DFT results

Compound  Space group  System  Theory  Remark  Result
Pd3SeS5  R3, no. 146  -  DFT (r2SCAN)  -  DOS near EF (about ±0.2 eV) 0.288 states/eV per atom
HfAl3C2N2  C2/m, no. 12  -  MS-PBEl  -  calculated energy gap 0.0 eV
Li4HF3  Pm-3m, no. 221  -  WC  -  mean atomic volume 8 Å3/atom
Ta2TiSiC4  P3m1, no. 156  -  TM  -  E_f 0.0 eV atom⁻¹
ErCu2As2 (erbium copper arsenide)  P-3m1, no. 164  -  DFT (r2SCAN)  -  DOS near EF (about ±0.2 eV) 0.493 states/eV per atom; spin polarization near the Fermi level -5.63 %; largest single-site spin moment (m_max) 2.854 μB
Ni-Fe compound Ni2Fe  P2/m, no. 10  [010], [001] shear strain component = +3.6%  DFT (r2SCAN)  -  calculated energy gap 0.0 eV
SrNb2O5 (strontium niobium oxide)  Cmmm, no. 65  -  hybrid DFT (HSE06)  -  DOS near EF (about ±0.4 eV) 0.156 states/eV per atom
HfZrTi2Nb4Ge4  Amm2, no. 38  [100] axis strained uniaxially by +1%  DFT (r2SCAN)  -  longest Ge–neighbour distance in the first coordination sphere 2.804 Å; mean lateral strain ε_lat -0.167 %
NaInMoF6 (sodium indium molybdenum fluoride)  P312, no. 149  -  PBEsol+DMFT  -  largest screened d-shell local moment in the paramagnetic phase 2.727 μB; largest instantaneous d-shell magnetic moment 2.873 μB
Ag2Cr3TaS8 (silver chromium tantalum sulfide)  R-3m, no. 166  parallel spins  DFT (LDA)  -  total magnetic moment per atom 0.6 μ_B/atom
Ag3Cu2NiIn2  R3m  at 5 GPa  DFT (r2SCAN)  -  mean atomic volume 15 Å3/atom
HfTaSiGe  P21/m  -  PET-OMat-S (machine-learned potential)  without LO-TO splitting  highest Γ-point phonon frequency 423 cm-1